We ran PBEsol on the (010) facet of monoclinic NbTi5C6 (niobium titanium carbide) [C2/m, #12] (13.8 Å thick) and found that its electronic density of states near the Fermi level (within about 0.2 eV) is 0.307 states/eV per atom.
When the (11-20) facet of hexagonal Ca-Y-Pt-In compound CaYPt4In2 [P-6m2, #187] (11.3 Å thick) is calculated with HSE12 (remark: doubtful), the electronic density of states near the Fermi level (within about 0.2 eV) is 0.295 states/eV per atom.
We ran r2SCAN+D3(BJ) on the (11-20) facet of hexagonal La2RhPtP2 (lanthanum rhodium platinum phosphide) [P-6m2, #187] (4.1 Å thick) and found that its electronic density of states near the Fermi level (within about 0.2 eV) is 0.701 states/eV per atom.
We ran PBEsol on tetragonal Zr-Pd-In compound ZrPd5In4 [P4/mmm, #123] and found that its electronic density of states near the Fermi level (within about 0.2 eV) is 0.415 states/eV per atom, its Hill shear modulus is 32.75 GPa, its Hill Young's modulus E_H is 90.76 GPa, its elastic stiffness c11 is 153.4 GPa, its elastic stiffness c12 is 128.1 GPa and its elastic stiffness c13 is 117.0 GPa.
When the (100) facet of tetragonal W-Co-Ni compound WCo2Ni [I4/mmm, #139] (9.0 Å thick) is calculated with HSE06, the electronic density of states near the Fermi level (within about 0.2 eV) is 0.703 states/eV per atom.
We ran r2SCAN+rVV10+SOC on the (100) facet of monoclinic Hf4ZrC2N3 [C2/m, #12] (9.3 Å thick) and found that its electronic density of states near the Fermi level (within about 0.2 eV) is 0.315 states/eV per atom.
We ran r2SCAN+SOC on the (100) surface of CaTi2Ir2 [I4/mmm] (8.4 Å film) and found that its electronic density of states near the Fermi level (within about 0.2 eV) is 0.810 states/eV per atom.
We ran PBEsol on a (001)-oriented film of Sc-Ti compound ScTi3 (~9 Å slab cut parallel to {0001} of the hexagonal parent structure, with La occupying the outermost Sc sites) and found that its electronic density of states near the Fermi level (within about 0.2 eV) is 1.283 states/eV per atom.
When the (100) facet of monoclinic Fe-Ir compound Fe2Ir [C2/m, #12] (12.5 Å thick) is calculated with BEEF-vdW, the electronic density of states near the Fermi level (within about 0.2 eV) is 1.098 states/eV per atom, the spin polarization P close to the Fermi level is -4.50 % and the largest atomic spin magnetic moment is 2.944 μB.
When the (10-10) surface of CaAg2Ga [R-3m] (3.9 Å film) is calculated with r2SCAN+D3(BJ), the electronic density of states near the Fermi level (within about 0.2 eV) is 0.436 states/eV per atom.
When orthorhombic Pd4BiAs3 (palladium bismuth arsenide) [Imm2, #44] is calculated with PBEsol, the electronic density of states near the Fermi level (within about 0.2 eV) is 0.401 states/eV per atom.
We ran r2SCAN+rVV10 on the (100) facet of monoclinic Sc3PdGe3 (scandium palladium germanide) [C2/m, #12] (9.5 Å thick) and found that its electronic density of states near the Fermi level (within about 0.2 eV) is 0.616 states/eV per atom.
When the (11-20) facet of rhombohedral Co-Ag-Cu compound Co3AgCu3 [R3m, #160] (6.4 Å thick) is calculated with LDA, the electronic density of states near the Fermi level (within about 0.2 eV) is 0.789 states/eV per atom and the largest atomic spin magnetic moment is 1.824 μB.
We ran r2SCAN+SOC on monoclinic Hf2ZnSi (hafnium zinc silicide) [P21/m, #11] and found that its electronic density of states near the Fermi level (within about 0.2 eV) is 0.498 states/eV per atom.
When the (10-10) facet of trigonal Ti-Nb-Ru compound TiNb2Ru3 [P-3m1, #164] (3.8 Å thick) is calculated with HISS (remark: doubtful), the electronic density of states near the Fermi level (within about 0.2 eV) is 0.629 states/eV per atom.
We ran r2SCAN+SOC on the (001) facet of orthorhombic Nb3N (niobium nitride) [Pnma, #62] (8.1 Å thick) and found that its electronic density of states near the Fermi level (within about 0.2 eV) is 0.720 states/eV per atom.
We ran r2SCAN on the (100) facet of tetragonal Nb-Pt-Ga compound Nb6PtGa [I4/mmm, #139] (11.9 Å thick) and found that its electronic density of states near the Fermi level (within about 0.2 eV) is 0.967 states/eV per atom.
We ran TASK on the (11-20) surface of Sc4Cu2ZnAl [R-3m] (11.6 Å film) and found that its electronic density of states near the Fermi level (within about 0.2 eV) is 0.642 states/eV per atom.
When the (001) facet of orthorhombic Mg-Y-Pd compound Mg2YPd [Cmcm, #63] (16.5 Å thick) is calculated with HSE06, the electronic density of states near the Fermi level (within about 0.2 eV) is 0.399 states/eV per atom.
We ran rev-vdW-DF2 on a nanosheet of orthorhombic SnReS4 (tin rhenium sulfide) [Pmma, #51] (2-layer stack) and found that its electronic density of states near the Fermi level (within about 0.2 eV) is 0.416 states/eV per atom.
We ran LDA on a (10-11)-oriented film of Ir-Rh-In compound IrRh2In4 (thickness: approx. 8 Å, indexing: ordered cell, substitution: Al for outermost In) and found that its electronic density of states near the Fermi level (within about 0.2 eV) is 0.510 states/eV per atom.
When a (100) film of RuIn3 (about 7 Å thick) is calculated with LDA, the electronic density of states near the Fermi level (within about 0.2 eV) is 0.540 states/eV per atom.
We ran LDA on a (001)-oriented film of Sc4TiSb5 (scandium titanium antimonide) (approximately 14 Å thick, {100} in cubic notation) and found that its electronic density of states near the Fermi level (within about 0.2 eV) is 0.379 states/eV per atom.
When trigonal RuI3 (ruthenium iodide) [P-31m, #162] is calculated with LDA, the electronic density of states near the Fermi level (within about 0.2 eV) is 1.242 states/eV per atom and the largest atomic spin magnetic moment is 0.000 μB.
When the (100) facet of tetragonal CaIrNiP2 (calcium iridium nickel phosphide) [I-4m2, #119] (9.9 Å thick) is calculated with TM, the electronic density of states near the Fermi level (within about 0.2 eV) is 0.514 states/eV per atom.
When the (100) surface of CrAl [P4/nmm] (11.9 Å film) is calculated with HSEsol, the electronic density of states near the Fermi level (within about 0.2 eV) is 0.413 states/eV per atom.
When the (100) surface of PrRu2P2 [I4/mmm] (8.1 Å film) is calculated with PBEsol (remark: doubtful), the electronic density of states near the Fermi level (within about 0.2 eV) is 1.754 states/eV per atom.
We ran vdW-DF3-opt1 on the (10-11) facet of rhombohedral W-Ni compound W7Ni6 [R-3m, #166] (8.1 Å thick) and found that its electronic density of states near the Fermi level (within about 0.2 eV) is 1.041 states/eV per atom.
When the (100) facet of monoclinic Pd-Au-Ag compound Pd2Au8Ag [C2/m, #12] (14.0 Å thick) is calculated with HSE06 (remark: doubtful), the electronic density of states near the Fermi level (within about 0.2 eV) is 0.271 states/eV per atom.
When a (10-10)-oriented film of Sc-Zr-Zn compound ScZr2Zn6 (thickness ≈ 13 Å, indexed as {11-20} in the underlying hexagonal cell, Mg substituted for the outermost Zn) is calculated with HSE06, the electronic density of states near the Fermi level (within about 0.2 eV) is 0.527 states/eV per atom.
We ran HSEsol on the (11-20) surface of BaGa [P63/mmc] (14.0 Å film) (remark: doubtful) and found that its electronic density of states near the Fermi level (within about 0.2 eV) is 0.961 states/eV per atom.
We ran r2SCAN on the (010) surface of Ba2IrO3 [Immm] (8.0 Å film) and found that its electronic density of states near the Fermi level (within about 0.2 eV) is 0.416 states/eV per atom.